First-principles data

The N_O–Sn_Hf pair in monoclinic hafnium dioxide (charge +1, on the O site with 3 Hf at 2.04 to 2.14 Å, atom: N with 1 O at 1.51 Å, 1 Sn at 2.11 Å and 2 Hf at 2.20 Å, part of the defect) was studied in r2SCAN ΔSCF (remark: such values missed their lab check), where its N 1s core-level binding energy shift relative to substitutional N on the O site in charge state -1 equals 3.04 eV, its initial-state N 1s binding-energy shift with respect to the N_O defect with charge -1 equals 2.86 eV and its final-state component of the N 1s CLS (vs. N_O with q = -1) equals 0.18 eV.